DFT results

RPBE//rev-vdW-DF2 gives MoO₂Cl₂* scission to MoO₂Cl* + Cl* on Si-terminated Mo₃Si (110) precovered by 7.4 Cl nm⁻² (lateral cell area: 1.35 nm²) (remark: the layer rearranges into a higher form than its reference, and a lower one may exist; the barrier may be too high, as the path starts above the reactants' lowest state; the saddle is mainly another motion than the bond's breaking; the reactant is unbound in this method, so this means little) an Ea from the adsorbed reactant of 1.53 eV.
rev-vdW-DF2 predicts that the reaction Al(dmap)* → Al* + dmap* on Al-terminated Ni2Al3(10-11) (dmap: 1-dimethylamino-2-propoxide) (remark: this method missed its lab check; DFT didn't follow the whole path) has an Ea from the adsorbed reactant of 0.73 eV.
rev-vdW-DF2 predicts that *(CH₃)₃CNH₂ → *CH₃C(CH₂)(CH₃)NH₂ + *H on CH₂CHCH₂*-precovered Rh(111), 3.0 CH₂CHCH₂* nm⁻² (lateral cell area: 1.01 nm²) (remark: this method missed its lab check on clean surfaces' barriers; the layer rearranges into a higher form than its reference, and a lower one may exist) has an Ea from the adsorbed reactant of 0.84 eV.
RPBE//rev-vdW-DF2 gives the reaction Al(CH3CH(CH2)CH3)3F* → Al(CH3CH(CH2)CH3)2F* + CH3CH(CH2)CH3* on Al/Ru-terminated RuAl(110) an Ea from the adsorbed reactant of 0.34 eV.
optB88-vdW//rev-vdW-DF2 gives the reaction ScCp2Cl* → ScCpCl* + (Cp)* on Al/Sc-terminated Al3Sc(111) precovered with 6.9 CH3 per nm² (lateral cell area: 2.03 nm²) (remark: the same calculation in rev-vdW-DF2 missed its lab check on clean surfaces' barriers; the barrier may be far too high, as the path may not begin at the reactant's lowest pose; DFT didn't follow the whole path) an Ea from the adsorbed reactant of 1.76 eV and a transition-state energy referenced to the vapour-phase reactant of 0.76 eV.
rev-vdW-DF2 gives the reaction Al(C2H5)(dmap)* → Al(C2H5)* + dmap* on Al/Cu-terminated η2-CuAl(001) (axes b < c < a) (dmap: 1-dimethylamino-2-propoxide) (remark: this method missed its lab check; DFT didn't follow the whole path) an Ea from the adsorbed reactant of 0.95 eV.
RPBE//rev-vdW-DF2 gives the CH₃CHCH₂* → CH₃CCH₂* + H* step on a θ-CuAl₂(101) slab with mixed Al/Cu termination (remark: the reactant is unbound in this method, so this means little) an Ea from the adsorbed reactant of 1.27 eV.
RPBE//rev-vdW-DF2 gives Pt(111): AlH₂(acac)* -> AlH₂* + acac* (acac: acetylacetonate) (remark: the path may rise further; only an estimate, as no saddle converged; further bonds break past the saddle; the reactant is unbound in this method, so this means little) an Ea from the adsorbed reactant of 0.17 eV.
RPBE//rev-vdW-DF2 gives the SiH₃N(CH₃)₂* → SiH₂N(CH₃)₂* + H* step on a CoSi(100) slab with Co/Si termination and 3.2 Me-amd per nm² already adsorbed (1.56 nm² cell, Me-amd: N,N'-dimethylacetamidinate) (remark: it may split as it lands; the layer has a lower arrangement that the search missed; the reactant is unbound in this method, so this means little) an Ea from the adsorbed reactant of 0.29 eV.
r2SCAN+rVV10//rev-vdW-DF2 gives the reaction Ru(tmm)(CO)3* → Ru(tmm)(CO)2* + CO* on Ru(10-15) precovered with 8.9 CO per nm² (1.69 nm² cell, tmm: trimethylenemethane) (remark: the same calculation in rev-vdW-DF2 missed its lab check on clean surfaces' barriers; an adsorbed state may be short-lived) an Ea from the adsorbed reactant of 0.12 eV.
RPBE//rev-vdW-DF2 predicts that the reaction Hf(cyclo[CCHCHCHCH])CpCl* → Hf(cyclo[CCHCHCHCH])Cl* + (Cp)* on Hf/N-terminated HfN(100) has an Ea from the adsorbed reactant of 1.04 eV.
rev-vdW-DF2 gives CH₂CC(a) → CH₂(a) + C2(a) at the Al-terminated NiAl(100) surface (remark: this method missed its lab check) an Ea from the adsorbed reactant of 1.70 eV.
rev-vdW-DF2 predicts that the reaction CF3CHO* → CF3CO* + H* on Ir(111) precovered with 2.9 I per nm² (1.03 nm² cell) (remark: this method missed its lab check on clean surfaces' barriers; only an estimate, as no saddle converged) has an Ea from the adsorbed reactant of 0.10 eV and a transition-state energy relative to the separately adsorbed products of 0.62 eV.
RPBE//rev-vdW-DF2 gives the dissociation of adsorbed CH₃CH₂I to adsorbed C₂H₅ and I on Mo(110) with 2.3 preadsorbed acetylacetonate ligands per nm² (1.75 nm² cell, acac: acetylacetonate) (remark: the layer has a lower arrangement that the search missed; the reactant is unbound in this method, so this means little) an Ea from the adsorbed reactant of 0.99 eV.
optB88-vdW//rev-vdW-DF2 predicts that SiHCl₃* → SiCl₃* + H* on Ru/Si-terminated CsCl-type RuSi(110) with 7.2 Cl/nm² preadsorbed (lateral cell area: 0.97 nm²) (remark: the same calculation in rev-vdW-DF2 missed its lab check on clean surfaces' barriers; the layer rearranges into a higher form than its reference, and a lower one may exist; a lower path may have been missed; DFT didn't follow the whole path) has an Ea from the adsorbed reactant of 1.24 eV and a transition-state energy referenced to the vapour-phase reactant of 0.72 eV.
r2SCAN+rVV10//rev-vdW-DF2 predicts that the reaction Hf(CH3O)(MeCp)(CH3)* → Hf(CH3O)(MeCp)* + CH3* on Si-terminated HfSi(210) (axes b < c < a) (remark: the same calculation in rev-vdW-DF2 missed its lab check) has an Ea from the adsorbed reactant of 1.02 eV.